| formula | system | functional | remark | result |
|---|---|---|---|---|
| clean GaP(110) | reaction Te (adatom) + P (top layer) → Te (top layer) + P (adatom) (incorporation of an adatom), 1.25 nm² cell | HSE06-D3(BJ)//r²SCAN+rVV10 | not checked against measurements | E_inc, negative when favourable 0.24 eV |
| clean GaAs (110) | reaction Te (adatom) + As (top layer) → Te (top layer) + As (adatom) (incorporation of an adatom), slab model with a 1.35 nm² lateral cell | HSE06-D3(BJ)//r²SCAN+rVV10 | not checked against measurements | energy of incorporation, negative when favorable 0.11 eV |